Formula, Symmetry, System, Theory, Lattice constant a [Å], Lattice constant b [Å], Lattice constant c [Å], Density [g/cm³], Mean distance to the nearest neighbour [Å], Shortest distance from Pd to its first shell of neighbours [Å]
Au2PdInSn4, P2/m, -0.75% biaxial strain in the (001) plane, r2SCAN meta-GGA, 5.547, 4.336, 7.858, 9.584, 2.751, 2.715